Computed values

DFT-PBEsol run on In2Sc2La2O (space group I4/mmm), neutral v_In, 35-atom cell finished: DOS within ~0.4 eV of EF = 0.815 states/eV per atom
DFT-PBEsol run on Fe3TiTa2As3 (space group Amm2) finished: density = 11.03 g/cc, mean NN distance = 2.424 angstrom, a = 3.696 angstrom, unit-cell parameter b = 10.66 angstrom, c-axis lattice parameter = 6.133 angstrom, mean Ti–neighbor distance (15 nearest neighbors) = 2.858 angstrom
DFT-PBEsol run on Ag6Al, (101) film, about 9 Å thick ({771} on the underlying cubic axes) finished: computed band gap = 0.00 eV
BLYP run on HfIn2MnO6 (space group R3), neutral v_In (site 2 of 2), 40-atom cell, from the pure elements (remark: doubtful: it includes the strain energy of another functional's geometry) finished: formation energy E_f = 0.87 eV
PET-OMat-S (machine-learned potential) run on ordered Sr0.5Ca0.5Ag (space group Pmma), neutral Sr_i, 32-atom cell, from the pure elements finished: formation energy E_f = 2.31 eV
DFT (LDA) run on Al4InPAs4 (space group Cm) (remark: doubtful) finished: average electron effective mass = 0.37 m0
DFT-PBEsol run on CoFe2Mn2 (space group Fmmm), (010)-oriented surface, 3.9 Å film finished: electron work function = 4.93 eV
DFT-r2SCAN run on Ga4InP4As (space group R3m), (11-20)-oriented surface, 3.9 Å film finished: computed minimum direct band gap = 2.301 eV